With MACE-MPA-0 (machine-learned potential), we obtain for intermetallic NiCuSn (space group I4mm, tetragonal) a cell volume per atom of 15 Å³/atom.